{"formula": "extra H atom at an interstitial site near the amorphous HfO2/amorphous SiO2 interface", "case": "d = 5.5 Å from interface 2 into a-HfO2, bonding: 1 O (q = +2), 3 Hf (q = -1)", "xc": "hybrid DFT (HSE06)", "remark": "one site in one model; a metastable level; the H stays a proton, with its electrons on the stack's own atoms; this method missed its lab check; includes rebonding", "vertical level above valence band of amorphous HfO2 (charge -1 to 0) [eV]": 0.10, "relaxation energy after the vertical transition (charge -1 to 0) [eV]": 2.62, "mass-weighted displacement ΔQ between the charge states (0/-1) [amu^½ Å]": 15.8}
{"formula": "extra H atom at an interstitial site near the amorphous HfO2/amorphous Al2O3 interface", "case": "d = 0.3 Å from interface 2 into a-Al2O3, bonding: 1 O (q = +1), 2 Hf (q = -1)", "xc": "hybrid DFT (HSE06)", "remark": "one site in one model; a metastable level; not converged with the cell's size; this method missed its lab check; includes rebonding", "vertical level above valence band of amorphous HfO2 (charge 0 to -1) [eV]": 4.42, "relaxation energy after the vertical transition (charge 0 to -1) [eV]": 3.07, "vertical level above valence band of amorphous HfO2 (charge -1 to 0) [eV]": -0.04, "relaxation energy after the vertical transition (charge -1 to 0) [eV]": 1.38, "mass-weighted displacement ΔQ between the charge states (0/-1) [amu^½ Å]": 16.0}